{"formula": "YTi3Pd12", "sg": "P4/mmm, tetragonal", "case": "neutral B_{i}, 32-atom cell, from the pure elements", "xc": "PBEsol", "formation energy [eV]": 0.62}
{"formula": "Ni3Sn4", "sg": "R-3m, rhombohedral", "case": "neutral V_{Sn} (10-fold site), 28-atom cell, Sn-rich", "xc": "rev-vdW-DF2", "remark": "doubtful: it includes the strain energy of another functional's geometry", "formation energy [eV]": 0.77}
{"formula": "Ge7C", "sg": "Imm2, orthorhombic", "case": "neutral V_{Ge} (site 5 of 7), 32-atom cell, C-rich", "xc": "PBEsol+D3", "remark": "doubtful: it includes the strain energy of another functional's geometry", "formation energy [eV]": 2.45}
{"formula": "InAl3P4", "sg": "R3m", "case": "neutral Al vacancy (site 1 of 3), 32-atom cell, from the pure elements", "xc": "PBEsol", "formation energy [eV]": 4.70}
{"formula": "Ge7Si3C4", "sg": "Cm", "case": "neutral Ge vacancy (site 3 of 7), 42-atom cell, from the pure elements", "xc": "r2SCAN", "formation energy [eV]": 2.23}
{"formula": "CaLaTi2O6", "sg": "R32, rhombohedral", "case": "neutral Ca_{La}, 40-atom cell, from the pure elements", "xc": "PBEsol", "formation energy [eV]": 0.49}
{"formula": "LaPtNiAl", "sg": "R3m, rhombohedral", "case": "neutral Ni_{i}, 32-atom cell, from the pure elements", "xc": "r2SCAN", "formation energy [eV]": 0.74}
{"formula": "Mg5Sn2", "sg": "C2/c, monoclinic", "case": "neutral V_{Sn}, 28-atom cell, Mg-rich", "xc": "PBEsol", "formation energy [eV]": 0.91}
{"formula": "TiTa5Pt2", "sg": "P-4m2, tetragonal", "case": "neutral V_{Ta} (next to 2 Ti), 32-atom cell, from the pure elements", "xc": "MACE-MPA-0 (machine-learned potential)", "formation energy [eV]": 2.71}
{"formula": "B7P4AsSb2", "sg": "Cm, monoclinic", "case": "neutral V_{B} (site 7 of 7), 42-atom cell, from the pure elements", "xc": "PBEsol", "formation energy [eV]": 1.73}
{"formula": "Ge5Si3", "sg": "P-4m2", "case": "neutral Si vacancy (next to 2 Ge and 2 Si), 32-atom cell, Ge-rich", "xc": "BEEF-vdW", "remark": "doubtful: it includes the strain energy of another functional's geometry", "formation energy [eV]": 2.60}
{"formula": "SnTe2", "sg": "P-3m1", "case": "neutral Te vacancy, 27-atom cell, Te-rich", "xc": "rVV10", "remark": "doubtful: it includes the strain energy of another functional's geometry", "formation energy [eV]": 0.22}
{"formula": "MgPt2Pd8", "sg": "P-1, triclinic", "case": "neutral V_{Pd} (site 4 of 4), 33-atom cell, from the pure elements", "xc": "MACE-MPA-0 (machine-learned potential)", "formation energy [eV]": 1.29}
{"formula": "MgZn2WO6", "sg": "R3, rhombohedral", "case": "neutral V_{Zn} (3-fold site), 40-atom cell, from the pure elements", "xc": "PBEsol", "formation energy [eV]": 4.94}
{"formula": "Au4GeSb3", "sg": "Pm-3m, cubic", "case": "neutral Sb_{Ge}, 32-atom cell, from the pure elements", "xc": "r2SCAN", "formation energy [eV]": -0.54}
{"formula": "AuIn2Sn2Sb", "sg": "R-3m", "case": "neutral Sn interstitial, 24-atom cell, from the pure elements", "xc": "PBEsol", "remark": "doubtful: the cells may differ in a second way, such as a distortion that only some of them made, so their differences needn't come from the stated change", "formation energy [eV]": 0.18}
{"formula": "BaBAsO5", "sg": "P3121", "case": "neutral B interstitial, 24-atom cell, from the pure elements", "xc": "MACE-MPA-0 (machine-learned potential)", "formation energy [eV]": -0.55}
{"formula": "SrCa2Cu2", "sg": "Cc, monoclinic", "case": "neutral Cu_{Ca} (3-fold site), 30-atom cell, from the pure elements", "xc": "LDA", "remark": "doubtful: it includes the strain energy of another functional's geometry", "formation energy [eV]": 1.62}
{"formula": "ScAgSn2Se4", "sg": "P2/m, monoclinic", "case": "neutral V_{Sn} (site 1 of 2), 32-atom cell, from the pure elements", "xc": "r2SCAN+SOC", "remark": "doubtful: it includes the strain energy of another functional's geometry", "formation energy [eV]": -0.74}
{"formula": "Ba2SrAg", "sg": "R3m, rhombohedral", "case": "neutral V_{Ba} (3-fold site), 28-atom cell, from the pure elements", "xc": "vdW-DF-cx", "remark": "doubtful: it includes the strain energy of another functional's geometry", "formation energy [eV]": 1.55}
{"formula": "Sr2MgZnBi4", "sg": "C2", "case": "neutral Mg vacancy, 32-atom cell, from the pure elements", "xc": "BEEF-vdW", "remark": "doubtful: it includes the strain energy of another functional's geometry", "formation energy [eV]": 0.79}
{"formula": "ordered W0.75Mo0.25S1.75Se0.25", "sg": "Pm, monoclinic", "case": "neutral W_{S} (site 5 of 7), 24-atom cell, from the pure elements", "xc": "HSE06", "remark": "doubtful: it includes the strain energy of another functional's geometry", "formation energy [eV]": 6.46}
{"formula": "Y8C4Bi", "sg": "C2/m, monoclinic", "case": "neutral V_{Y} (site 2 of 4), 26-atom cell, from the pure elements", "xc": "HSE06", "remark": "doubtful: it includes the strain energy of another functional's geometry", "formation energy [eV]": 2.77}
{"formula": "Ba2ZnSi3", "sg": "Fmmm, orthorhombic", "case": "neutral V_{Ba} (next to 8 Si and 4 Zn), 24-atom cell, from the pure elements", "xc": "MACE-MPA-0 (machine-learned potential)", "formation energy [eV]": 2.30}